First-principles data

- zircon-type ZrSiO4, complex of a substitutional Y impurity at the Zr site and an O vacancy (Y_Zr–V_O), charge 0, spin 1/2, about Cs symmetry, nucleus: O with 1 Si at 1.63 Å and 2 Zr at 2.13 to 2.32 Å, 3.31 Å from the atom with the most spin, mean of 2 alike: r2SCAN on HSE06 geometries (remark: this charge is never the stable one; in a test radical the isotropic part was over 25% off the all-electron value) a_iso(¹⁷O) -4.22 MHz, electron–nuclear dipolar coupling constant T for ¹⁷O (A∥ = A_iso + 2T) -1.85 MHz
- monoclinic HfO2, complex of a substitutional Lu impurity at the Hf site and a substitutional Zr impurity at the Hf site (Lu_Hf–Zr_Hf), charge +1, spin 1, about C1 symmetry, nucleus: O with 2 Hf at 2.11 to 2.27 Å and 1 Lu at 2.25 Å, with the most spin: HSE06 hybrid DFT a_iso(¹⁷O) -23.3 MHz, electron–nuclear dipolar coupling constant T for ¹⁷O (A∥ = A_iso + 2T) -59.1 MHz, e²qQ/h for ¹⁷O -14.0 MHz, nuclear quadrupole coupling asymmetry η 0.04, spin density integrated over the atom's Voronoi cell 0.805 electrons, Ns↑ − Ns↓ in the atom's PAW sphere 0.012 electrons
- monoclinic ZrO2 [P21/c], Ca on Zr's site next to a vacancy of O, charge -1, spin 1/2, on the O site with 3 Zr at a mean 2.09 Å, about C1 symmetry, nucleus: O with 4 Zr at 2.10 to 2.27 Å, 4.97 Å from the atom with the most spin: r2SCAN on HSE06 geometries (remark: in a test radical the isotropic part was over 25% off the all-electron value) a_iso(¹⁷O) -7.42 MHz, electron–nuclear dipolar coupling constant T for ¹⁷O (A∥ = A_iso + 2T) -1.43 MHz
- ZrHfO4 [Pc], substitutional W impurity at the Hf site (W_Hf), polar orthorhombic phase, Hf and Zr in alternate (001) planes, charge -1, spin 3/2, about C1 symmetry, nucleus: O with 2 Zr at 2.11 to 2.24 Å, 1 W at 2.21 Å and 1 Hf at 2.24 Å, 2.21 Å from the atom with the most spin: PBEsol on HSE06 geometries a_iso(¹⁷O) -2.94 MHz, electron–nuclear dipolar coupling constant T for ¹⁷O (A∥ = A_iso + 2T) 1.43 MHz, e²qQ/h for ¹⁷O -1.83 MHz, spin density integrated over the atom's Voronoi cell 0.078 electrons
- ZnO, substitutional Ru impurity at the Zn site (Ru_Zn), charge 0, spin 2, about Cs symmetry, nucleus: O with 3 Zn at 1.95 to 1.96 Å and 1 Ru at 2.19 Å, 2.19 Å from the atom with the most spin, mean of 2 alike: PBEsol on HSE06 geometries a_iso(¹⁷O) -16.8 MHz, electron–nuclear dipolar coupling constant T for ¹⁷O (A∥ = A_iso + 2T) -2.63 MHz, e²qQ/h for ¹⁷O -0.65 MHz, spin density integrated over the atom's Voronoi cell 0.167 electrons
- hafnon (HfSiO4), substitutional Zn impurity at the Hf site (Zn_Hf), charge -1, spin 1/2, about Cs symmetry, nucleus: O with 1 Si at 1.63 Å and 2 Hf at 2.12 to 2.30 Å, 2.64 Å from the atom with the most spin, mean of 2 alike: DD-PBE0 on HSE06 geometries (remark: this charge is never the stable one) a_iso(¹⁷O) -6.39 MHz, electron–nuclear dipolar coupling constant T for ¹⁷O (A∥ = A_iso + 2T) -7.60 MHz, e²qQ/h for ¹⁷O -2.62 MHz, spin density integrated over the atom's Voronoi cell 0.041 electrons
- tetragonal TiSrO3 [I4/mcm], substitutional Au impurity at the Ti site (Au_Ti), charge -2, spin 1/2, about C1 symmetry, nucleus: O with 1 Ti at 1.75 Å, 1 Au at 2.31 Å and 3 Sr at 2.45 to 3.08 Å, 2.31 Å from the atom with the most spin: r2SCAN on HSE06 geometries (remark: this charge is never the stable one; some of the distortion may be the host's own; in a test radical the isotropic part was over 25% off the all-electron value) a_iso(¹⁷O) 7.36 MHz, electron–nuclear dipolar coupling constant T for ¹⁷O (A∥ = A_iso + 2T) -0.41 MHz
- β-Ga2O3 [C2/m], Fe on Ga's site next to Sn on Ga's site, charge +1, spin 5/2, on the Ga site with 6 O at a mean 2.00 Å and the Ga site with 6 O at a mean 2.00 Å, about C1 symmetry, nucleus: O with 2 Ga at 1.84 to 1.95 Å and 1 Fe at 1.93 Å, 1.93 Å from the atom with the most spin: DD-PBE0 on HSE06 geometries a_iso(¹⁷O) -13.5 MHz, electron–nuclear dipolar coupling constant T for ¹⁷O (A∥ = A_iso + 2T) -2.61 MHz, e²qQ/h for ¹⁷O 4.22 MHz, spin density integrated over the atom's Voronoi cell 0.152 electrons